DFT results

- hafnium tin sulfide (HfSnS4) in #12, ultrathin sheet, 3-layer slab: rSCAN E_vac − E_VBM 6.88 eV